{"compound": "TlK2CsF4", "space_group": "Cm", "method": "r²SCAN", "ρ [g/cc]": 4.582, "⟨d_NN⟩ [Å]": 2.620, "a-axis length [Å]": 7.962, "b lattice parameter [Å]": 7.983, "c-axis lattice parameter [Å]": 5.605, "lattice angle β of the conventional cell [deg]": 90.45}